Calculated properties

At the rSCAN level, CoNiGeSi (P4mm, no. 99) shows an average Fermi velocity of 3.612 10⁵ m/s.
At the GGA-PBEsol level, TiCoAgAl (P4mm) (-1.2% biaxial strain in the (001) plane) (remark: doubtful) shows an average Fermi velocity of 2.446 10⁵ m/s.